First-principles data

With HSE06, we obtain for As on Ga's site near the interface of Al2O3 on cation-terminated In0.5Ga0.5As(001) (6.5 Å into the In0.5Ga0.5As from interface 1, the upper cation-terminated (001) face of In0.5Ga0.5As against Al2O3, at a site bonded to 4 As) (remark: one site in one model; this method missed its lab check) a vertical trap level above E$_V$ of In$_{0.5}$Ga$_{0.5}$As, charge state +1 → 0 of 0.59 eV, a relaxation energy after the vertical transition from charge +1 to 0 of 0.20 eV, a vertical trap level above E$_V$ of In$_{0.5}$Ga$_{0.5}$As, charge state 0 → +1 of 0.17 eV, a relaxation energy after the vertical transition from charge 0 to +1 of 0.23 eV and a total mass-weighted displacement, +1/0 of 4.5 amu^½ Å. Calculations on an In vacancy near the interface of pseudomorphic In0.5Ga0.5As on InP(001) (5.1 Å into the In0.5Ga0.5As from interface 1, at a site bonded to 4 As) with HSE06 (remark: one site in one model; one charge is only metastable; the defect moves or rebonds away from this site; not converged with the cell's size; this method missed its lab check; includes rebonding) yield a vertical trap level above E$_V$ of In$_{0.5}$Ga$_{0.5}$As, charge state +2 → +1 of 0.43 eV, a relaxation energy after the vertical transition from charge +2 to +1 of 0.67 eV and a total mass-weighted displacement, +2/+1 of 33.8 amu^½ Å.